DFT results

| Compound | System | Functional | Remark | Solute contribution to the specific grain boundary resistance [fΩ m²] | Areal resistance [fΩ m²] | Mean electron reflectivity [%] | Landauer–Büttiker conductance per unit area [×10¹⁵ S/m²] |
|---|---|---|---|---|---|---|---|
| F-doped Σ5 (310)[001] symmetric tilt grain boundary in fcc Al | on Al sites, solute coverage 3.96 atoms/nm² | PBEsol + Landauer transport | the same calculation in r2SCAN missed its lab check on pure metals' clean boundaries; the solute changed the boundary's structure; may not be converged | 0.441 | 0.759 | 53.5 | 0.7051 |
| Zn-decorated Σ5 (210)[001] symmetric tilt grain boundary in bcc W | on W sites, solute coverage 1.11 atoms/nm² | PBEsol + Landauer transport | the same calculation in r2SCAN missed its lab check on pure metals' clean boundaries; may not be converged | 0.060 | 1.39 | 56.5 | 0.4066 |
| Mg at the Σ5(001) twist GB in fcc Ir | on Ir sites, solute coverage 2.71 atoms/nm² | PBEsol + spin-orbit coupling + Landauer transport | the same calculation in r2SCAN missed its lab check on pure metals' clean boundaries; may not be converged | 0.2 | 0.811 | 60.9 | 0.7511 |
| Mg-doped Σ7 (321)[-111] symmetric tilt grain boundary of bcc Mo | on Mo sites, solute coverage 1.08 atoms/nm² | PBEsol + Landauer transport | the same calculation in r2SCAN missed its lab check on pure metals' clean boundaries; may not be converged | 0.082 | 0.820 | 50.3 | 0.6130 |